First-principles data

Sn2STe (R-3m), (11-20) surface, 6.4 Å film
functional: SCAN
remark: doubtful: it includes the strain energy of another functional's geometry
surface energy: 0.45 J/m²

PdAg3 (P-6m2), (11-20) surface, 8.5 Å film
functional: EAM (force field)
surface energy: 1.20 J/m²

NiAs-type ZrTe, (11-20)-oriented surface, t_film = 3.7 Å
functional: MACE-MPA-0 (machine-learned potential)
surface energy: 0.64 J/m²

Pt2Mo-type VNi2 (Immm), (010) surface, 3.5 Å film
functional: r²SCAN
remark: doubtful: it includes the strain energy of another functional's geometry
surface energy: 3.16 J/m²

tetragonal ordered PbS0.5Se0.5 (#123), (110)-oriented surface, t_film = 9.0 Å
functional: PET-OMat-S (machine-learned potential)
surface energy: 0.21 J/m²

rhombohedral AgMg (#166), (11-20)-oriented surface, t_film = 4.5 Å
functional: EAM (force field)
surface energy: 0.75 J/m²

cubic Co (#225), (111)-oriented surface, t_film = 6.0 Å
functional: WC
remark: doubtful: it includes the strain energy of another functional's geometry
surface energy: 2.48 J/m²
experiment: Co (Fm-3m): mean surface energy 2.282 J/m² (high temperature, near melting point)

rock-salt BaSe (#225), (110)-oriented surface, t_film = 9.4 Å
functional: SevenNet-l3i5 (machine-learned potential)
surface energy: 0.52 J/m²

PtNiSi2 (Pmc21), (110) surface, 8.8 Å film
functional: LDA
surface energy: 1.67 J/m²

PdRu3 (Pm-3m), (111) surface, 8.7 Å film
functional: PBE
remark: doubtful: it includes the strain energy of another functional's geometry
surface energy: 2.06 J/m²

Ni2GeSi (Pmc21), (010) surface, 17.2 Å film
functional: PBE
surface energy: 1.89 J/m²

monoclinic Ni2Fe3 (#12), (110)-oriented surface, t_film = 7.5 Å
functional: EAM (force field)
surface energy: 1.75 J/m²

hexagonal ordered Ta0.5Nb0.5N (#187), (11-20)-oriented surface, t_film = 8.9 Å
functional: PBE
remark: doubtful: it includes the strain energy of another functional's geometry
surface energy: 2.56 J/m²

orthorhombic MoW2Si6 (#21), (001)-oriented surface, t_film = 13.2 Å
functional: MACE-MPA-0 (machine-learned potential)
surface energy: 1.79 J/m²

Ga2AlAsSb2 (Imm2), (100) surface, 8.6 Å film
functional: LAK
remark: doubtful: it includes the strain energy of another functional's geometry
surface energy: 0.60 J/m²

Li2Sn5 (P4/mbm), (100) surface, 5.1 Å film
functional: vdW-DF-cx
surface energy: 0.65 J/m²

rhombohedral ordered Sc0.5Ga0.5N (#166), (11-20)-oriented surface, t_film = 6.2 Å
functional: PBE
remark: doubtful: it includes the strain energy of another functional's geometry
surface energy: 1.89 J/m²

FeRh2Ni (P-6m2), (11-20) surface, 7.8 Å film
functional: revPBE
remark: doubtful: it includes the strain energy of another functional's geometry
surface energy: 2.26 J/m²

monoclinic ordered Sb2Se0.5Te2.5 (#8), (010)-oriented surface, t_film = 6.3 Å
functional: PBE
surface energy: 0.29 J/m²

orthorhombic SnCu2Ag (#31), (100)-oriented surface, t_film = 8.9 Å
functional: PBE
remark: doubtful: it includes the strain energy of another functional's geometry
surface energy: 0.58 J/m²

Al4PAsSb2 (Cm), (010) surface, 6.2 Å film
functional: PBEsol
surface energy: 0.70 J/m²

monoclinic MnKS2 (#15), (001)-oriented surface, t_film = 9.7 Å
functional: PBE
surface energy: 0.53 J/m²

bcc W, (110)-oriented surface, t_film = 13.4 Å
functional: spline MEAM (force field)
surface energy: 2.92 J/m²
experiment: W (Im-3m): mean surface energy 2.9 J/m² (crystal-vapour)

MgZnO2 (P3m1), (11-20) surface, 6.5 Å film
functional: PBE
remark: doubtful: it includes the strain energy of another functional's geometry
surface energy: 1.30 J/m²

YVO4 (I41/amd), (110) surface, 5.0 Å film
functional: RPBE
remark: doubtful: it includes the strain energy of another functional's geometry
surface energy: 0.47 J/m²

trigonal ZnHgMgTe3 (#156), (11-20)-oriented surface, t_film = 6.7 Å
functional: PBE+D3
remark: doubtful: it includes the strain energy of another functional's geometry
surface energy: 0.37 J/m²

orthorhombic Mo2W (#69), (100)-oriented surface, t_film = 7.8 Å
functional: PET-OMat-S (machine-learned potential)
surface energy: 3.46 J/m²

IrCS4 (P21/c), (010) surface, 5.7 Å film
functional: WC
remark: doubtful: it includes the strain energy of another functional's geometry
surface energy: 0.65 J/m²

tetragonal ZrOSe (#129), (100)-oriented surface, t_film = 5.5 Å
functional: PBE
remark: doubtful: it includes the strain energy of another functional's geometry
surface energy: 0.83 J/m²

orthorhombic TaPb2YO6 (#38), (010)-oriented surface, t_film = 9.3 Å
functional: SevenNet-l3i5+D3(BJ) (machine-learned potential)
surface energy: 0.91 J/m²

hexagonal CrSr3N3 (#176), (0001)-oriented surface, t_film = 7.9 Å
functional: r²SCAN
remark: doubtful: it includes the strain energy of another functional's geometry
surface energy: 0.76 J/m²

monoclinic ordered In0.75Ga0.25P (#8), (010)-oriented surface, t_film = 8.2 Å
functional: r2SCAN+rVV10
remark: doubtful: it includes the strain energy of another functional's geometry
surface energy: 0.83 J/m²